Computed values

compound & symmetry & system & method & result \\
\hline
Ir$_2$NiCu & P$\bar{6}$m2 & constrained to the Co$_2$NiCu lattice & r2SCAN meta-GGA & DOS near E$_F$ (about ±0.2 eV) 1.148 states/eV per atom; average v$_F$ 2.887 10⁵ m/s \\
Ta$_2$NbC$_3$ & I4/mmm & under +4.5% shear between [100] and [001] & DFT-LDA & DOS near E$_F$ (about ±0.2 eV) 0.290 states/eV per atom \\
PdPtGaAl & P4mm & on the lattice of PdNiGaAl & DFT (PBEsol) & DOS near E$_F$ (about ±0.2 eV) 0.361 states/eV per atom; average v$_F$ 8.506 10⁵ m/s \\
Ag$_2$CuSn & Pm & - & DFT (PBEsol) & DOS near E$_F$ (about ±0.2 eV) 0.285 states/eV per atom \\